DFT results

Q: What does PET-OMat-S+D3(BJ) (machine-learned potential) give for C1 Se1 Y2 (space group R3m)?
A: The E_form is -1.21 eV per atom.

Task: estimate the r²SCAN result for Ni3 Sr1 (space group R-3m) (remark: doubtful: it includes the strain energy of another functional's geometry).
Answer: E_form -0.01 eV per atom

Task: estimate the PET-OMAD-S (machine-learned potential) result for Ag4 Bi1 In1 (space group F-43m).
Answer: E_form 0.02 eV per atom

Q: What does PBEsol give for fluorite-type SnO2 (space group Fm-3m)?
A: The E_form is -1.51 eV per atom.
Experiment gives SnO2 (P42/mnm) a formation enthalpy of -138.1 kcal/mol (291 K).